Simulation summary

When an O atom (bonded to 1 In and 3 Zn at 1.97 to 2.24 Å) in a-InZnO (In:Zn = 1:3) (non-defective cell, melt-quench realization 6) is calculated with LAK on r2SCAN geometries (remark: such values missed their lab check; a learned potential made the glass), the oxygen-17 quadrupolar coupling C_Q is -2.24 MHz. We ran HSE06 on the Hf–C complex (Hf_Si–C_Si) in beta-trisilicon tetranitride (P6_3/m, No. 176) (charge -3, spin 1/2, about C1 symmetry, nucleus: Si with 4 N at 1.77 to 1.91 Å and 1 C at 1.93 Å, 1.93 Å from the atom with the most spin) (remark: the isotropic part lacks core polarization) and found that its ²⁹Si principal hyperfine coupling constant (smallest in magnitude) is 15.2 MHz, its ²⁹Si principal hyperfine coupling constant (intermediate in magnitude) is 17.8 MHz and its largest-magnitude principal component of A(²⁹Si) is 20.5 MHz. When Sc(Me-amd)3 adsorbed on Al/Sc-terminated Al3Sc(111) precovered with 3.4 C2H5 per nm² (2.03 nm² cell, Me-amd: N,N'-dimethylacetamidinate) is calculated with r2SCAN+rVV10//rev-vdW-DF2 (remark: the same calculation in rev-vdW-DF2 missed its lab check on clean surfaces), the adsorption energy ΔE_ads (exothermic negative) is -1.43 eV and the shift in adsorption energy vs. the clean surface (positive if weaker) is 1.29 eV. We ran rev-vdW-DF2 on Al(Me-amd)(CH3)2/NiAl(100) (Al-terminated) (Me-amd: N,N'-dimethylacetamidinate) (remark: this method missed its lab check; some starts fell apart, so it may be short-lived) and found that its adsorption energy ΔE_ads (exothermic negative) is -3.07 eV and its energy of formation from Al(s), CH4(g), NH3(g) and H2(g) is 1.52 eV. When the band of the Ge-H stretch of GeH bonded to three Ge (5 modes per cell) at the reacting site before the step Ge-H* + Hf(NMe2)4 → Ge-Hf(NMe2)3* + HNMe2 on hydrogen-terminated germanium (111) with one hydrogen atom on every surface atom (slab model with a cell area of 1.2 nm²) is calculated with rev-vdW-DF2, the bond length averaged over the stretching bonds is 1.560 Å. We ran harmonic transition-state theory on optB88-vdW//rev-vdW-DF2 on the reaction SiFI3* → SiI3* + F* on Si-terminated ZrSi2(021) (axes c < a < b) (remark: the same calculation in rev-vdW-DF2 missed its lab check on barriers; the path may rise further; only an estimate, as no saddle converged; further bonds break past the saddle) and found that its 200 °C forward rate constant, log10(k/s⁻¹) is 12.0, its 300 °C forward rate constant, log10(k/s⁻¹) is 12.0, its 400 °C forward rate constant, log10(k/s⁻¹) is 12.0, its log10 of the reverse rate coefficient in s⁻¹ per surface site at 300 °C, for unit coverages of the reacting species is 3.5 and its log₁₀ of the surface reaction probability per collision from the gas phase at 300 °C is 0.0. We ran r²SCAN on CdTe (F-43m) (in uniaxial strain normal to (100), lateral lattice held) (remark: past the first instability in r2SCAN) and found that its Cauchy stress at 45% tensile strain is 11.8 GPa, its Cauchy stress at 48% tensile strain is 11.8 GPa, its Cauchy stress at 51% tensile strain is 11.8 GPa, its Cauchy stress at 54% tensile strain is 11.7 GPa and its Cauchy stress at 57% tensile strain is 11.6 GPa. When an added W atom in a-Si4O5N2 (charge 0 e, most stable site in each amorphous cell, cell-averaged) is calculated with DD-PBE0 on r2SCAN geometries (remark: not checked against measurements; a learned potential made the glass), the E_sol (ref. free W atom) is -3.42 eV.